DFT results

LDA run on an antiparallel bilayer of MgCl2 on H-MoTe2 in AbA CbA stacking, sites lettered from the bottom, anions in capitals, strained to a common lattice (remark: not checked against measurements) finished: total energy relative to the AbA BaC configuration = 9.45 meV per unit cell, interlayer spacing d (between the facing atomic planes) = 3.371 Å, electrostatic potential jump from the vacuum below to the vacuum above = 188.0 mV, frequency of the shearing vibration between rigid layers = 13.7 1/cm, layer-breathing phonon frequency with the layers treated as rigid = 31.2 1/cm